At the DFT-PBEsol level, the band of the Si-O stretch of O bonded to Ru and Si (the higher in wavenumber of 2 such; one mode per cell) at the reacting site after the step O-H* + O-Ru(EtCp)* → (O)2Ru* + EtCpH (earlier: Ru(EtCp)(dmpd) binds at O-H and loses dmpd as Hdmpd; dmpd = 2,4-dimethylpentadienyl) on amorphous SiO2 with 4.1 OH per nm² (1.5 nm² cell) (remark: one small patch, and a learned potential made the glass; the product may have lower forms) shows a mean length of the stretching bonds of 1.613 Å.